DFT results

r²SCAN+rVV10 run on GaAs(110) (initially clean) + 0.7 HF(ads) per nm², cell area 1.35 nm² (remark: from a provisional projection) finished: mean ICOHP of the intact back bonds to As before the modification (surface Ga bonded to 1 F of the added atoms) = -5.45 eV, mean ICOHP of the intact back bonds to As after the modification (surface Ga bonded to 1 F of the added atoms) = -4.85 eV